DFT results

Compound & Symmetry & Functional & Result \\
\hline
tetragonal YC2 & I4/mmm, no. 139 & DFT-r2SCAN & bulk modulus 120 GPa \\
NbTl3Se4 & I-43m, no. 217 & r²SCAN+rVV10 & magnetic moment 0.00 μB per atom \\